formula; case; theory; remark; result
monoclinic HfO2(-111) hydroxylated to 2.3 bridged and 2.3 terminal OH groups/nm²; "Br atom (in Br3Hf; bonded to Hf, and to Hf of the surface; Br-Hf 2.75 Å, Br-surface Hf 2.88 Å) of the adsorbed product of the step O-H* + HfBr4 → O-HfBr3* + HBr, coverage = 0.76/nm2"; HSE06 ΔSCF on r2SCAN+rVV10 geometries; "its lab check passed, but had no case like this; the product may have lower forms"; Br 3d5/2 core-level binding energy (CLBE, from the surface's pre-adsorption vacuum level, aligned to one measured peak) 73.75 eV
clean (100) surface of silicon with p(2×2) ordering of buckled dimers; Br atom (bonded to Si of the surface) of reacted HBr (split into Br (on Si) and H (on Si)), coverage = 0.85/nm2; r2SCAN ΔSCF on r2SCAN+rVV10 geometries; "its lab check passed, but had no case like this; other products may be lower"; Br 3d5/2 core-level binding energy (CLBE, from the surface's pre-adsorption vacuum level, aligned to one measured peak) 74.17 eV
bare Cu(111); Br atom (bonded to Al) of intact adsorbed AlBr3, coverage 1.14 per nm²; r2SCAN ΔSCF on r2SCAN+rVV10 geometries; its lab check passed, but had no case like this; E_B(Br 3d5/2) (E_F = 0, calibrated to one experimental line) 68.99 eV
low-cristobalite SiO2 (101) facet terminated by single silanols at 4.9/nm²; "Br atom (bonded to Ti; one of 4 alike) of intact adsorbed TiBr4, coverage = 0.61/nm2"; PBEsol ΔSCF on r2SCAN+rVV10 geometries; its lab check passed, but had no case like this; Br 3d5/2 core-level binding energy (CLBE, from the surface's pre-adsorption vacuum level, aligned to one measured peak) 74.91 eV
amorphous Al2O3 surface at a coverage of 7.2 OH per nm²; "Br atom (bonded to Ti; accepting an H bond from O; one of 2 alike) of intact adsorbed TiBr4, coverage = 0.90/nm2"; HSE06 ΔSCF on r2SCAN+rVV10 geometries; "its lab check passed, but had no case like this; one small patch, and a learned potential made the glass; the surface is metastable, as it has a lower form; partly dissociated, with a bond stretched by over 18%; a bond of the surface opens"; Br 3d5/2 core-level binding energy (CLBE, from the surface's pre-adsorption vacuum level, aligned to one measured peak) 73.62 eV
Ru(0001) (clean surface); "Br atom (in BrSi; bonded to Si) of reacted SiBr4 (split into BrSi (on Ru) and 3 × Br (on Ru)), coverage = 0.99/nm2"; PBEsol ΔSCF on r2SCAN+rVV10 geometries; "its lab check passed, but had no case like this; other products may be lower"; E_B(Br 3d5/2) (E_F = 0, calibrated to one experimental line) 69.14 eV
gaseous zirconium tetrabromide (ZrBr4); "Br atom (bonded to Zr; one of 4 alike), isolated molecule"; RPBE ΔSCF on r2SCAN+rVV10 geometries; its lab check passed, but lacked some of these elements; "Br 3d5/2 binding energy (referenced to the vacuum level, calibrated to one measured line) 75.98 eV; Br 3d5/2 binding energy shift relative to Br bonded to H in gas-phase HBr -1.38 eV"
bare (110) face of RuAl; "Br atom (bonded to 2 Ru of the surface; one of 2 alike) of reacted Br2 (split into 2 × Br (on Ru)), coverage = 1.00/nm2"; RPBE ΔSCF on r2SCAN+rVV10 geometries; "its lab check passed, but had no case like this; other products may be lower"; E_B(Br 3d5/2) (E_F = 0, calibrated to one experimental line) 69.09 eV